Computed values

According to DFT-HSE06, monoclinic Ga₂O₃ (tetrahedral Ga site) has a d_Ga–O (3 nearest O) of 1.84 Å, a Ga–O bond-stretching force constant (3 nearest O neighbours) of 12.8 eV/Å², a distance between Ga and its 4th closest O neighbour of 1.87 Å and a bond-stretching force constant k between Ga and its 4th closest O atom of 9.9 eV/Å².
At the DFT-r2SCAN level, ZnInGaO₄ (space group #160) (ordered model) shows a d_Ga–O (3 nearest O) of 1.92 Å, a Ga–O bond-stretching force constant (3 nearest O neighbours) of 7.7 eV/Å², a distance between Ga and its 4th closest O neighbour of 1.95 Å, a bond-stretching force constant k between Ga and its 4th closest O atom of 5.6 eV/Å², a distance between Ga and its 5th closest O neighbour of 1.97 Å and a bond-stretching force constant k between Ga and its 5th closest O atom of 5.3 eV/Å².